First-principles data

| crystal | space group | case | experimental value | theory | remark | energy of formation [eV per atom] |
|---|---|---|---|---|---|---|
| GaLu$_4$LiS$_8$ | F$\bar{4}$3m | - | - | optB88-vdW | - | -1.97 |
| Mo$_4$S$_3$Se$_5$ | P3m1 | - | - | rev-vdW-DF2 | - | -0.78 |
| Cd4SeTe3 | Cc | - | - | PBEsol | - | -0.41 |
| TaHfVC$_3$ | P$\bar{3}$m1 | - | - | PBE | - | -0.67 |
| CoGe2 | I4/mmm | - | - | RPBE | - | 0.21 |
| Cr$_2$Te$_2$P | - | 2D sheet | - | PBEsol | not the ground state | -0.22 |
| Ga$_3$In$_2$P$_5$ | C2 | - | - | PBE | - | -0.35 |
| Mo$_2$VN$_3$ | P6$_3$/mmc | - | - | SevenNet-0 (machine-learned potential) | - | -0.69 |
| ZrWTe$_4$ | P2$_1$/m | - | - | optB88-vdW | - | -0.42 |
| SnSi$_2$O$_6$ | C222 | - | - | PBE | doubtful: it includes the strain energy of another functional's geometry | -2.26 |
| BaPI | Cc | - | - | PET-OMat-S (machine-learned potential) | - | -0.77 |
| ReCrSr$_2$O$_6$ | Fm$\bar{3}$m | - | - | PBEsol | doubtful | -2.33 |
| SiC | P6$_3$/mmc | - | SiC (phase not stated): formation enthalpy -65.3 kJ/mol (298 K, marked uncertain) | PBEsol | - | 0.44 |
| Al$_7$CuW$_2$Ta | Cm | - | - | PET-OMAD-S (machine-learned potential) | - | -0.16 |
| CuAsC$_2$O$_6$ | R$\bar{3}$ | - | - | PBE+D3(BJ) | doubtful: it includes the strain energy of another functional's geometry | -0.99 |
| CsAuF2 | R-3m | - | - | PBE | - | -1.34 |